Simulation summary

compound  system  method  acceptor transition level relative to the valence band maximum [eV]  distance of the deepest charge transition level from the closer band edge [eV]  defect PL peak position [eV]  defect capture barrier Eb (classical) [eV]
beta-Ga₂Se₃  Mg replacing Ga (Mg_{Ga})  r2SCAN, against HSE06's band edges  0.55  0.55  1.28  1.49